1. trigonal In2Ga2STe3 (P3m1), under biaxial strain of +1.5% in the (0001) plane: r2SCAN+D3(BJ) strain perpendicular to the (0001) plane -0.985 %